Ag2In5 in C2/m / DFT (PBEsol) / ΔHf 0.02 eV atom⁻¹
InSnS in R-3m / r2SCAN+rVV10 (remark: doubtful: it includes the strain energy of another functional's geometry) / ΔHf -0.38 eV atom⁻¹
LaYCu2O4 in P-3m1 / RPA@r2SCAN / ΔHf -2.53 eV atom⁻¹
PbSnMgSe3 in P21/m / SevenNet-0 (machine-learned potential) / ΔHf -0.69 eV atom⁻¹
Sc2InTe in R3m / optB86b-vdW (remark: doubtful: it includes the strain energy of another functional's geometry) / ΔHf -0.65 eV atom⁻¹
CaCu5-type LaCo5 / DFT (PBEsol) / ΔHf 0.01 eV atom⁻¹
Au12In3Sn in P4/mmm / DFT-LDA (remark: doubtful: it includes the strain energy of another functional's geometry) / ΔHf -0.06 eV atom⁻¹
Ti3Ru2Fe in P4/mmm / rev-vdW-DF2 (remark: doubtful: it includes the strain energy of another functional's geometry) / ΔHf -0.66 eV atom⁻¹